Crystal	System	Functional	Remark	Activation energy Ea with respect to the adsorbed reactant state [eV]	ΔE‡ measured from the separated reactants [eV]	Reverse activation barrier measured from an intermediate state [eV]
α-cristobalite SiO2(101) with 4.9 single silanols per nm²	etch step (*NH)SiF3 + HF(g) → *NH2 + SiF4(g) (HF breaking the last Si-N back bond), 1.63 nm² cell	rev-vdW-DF2//r2SCAN+rVV10	r2SCAN+rVV10 missed its lab check on barriers; the reference surface relaxed to a lower form; the saddle covers only part of the step	0.80	0.23	0.96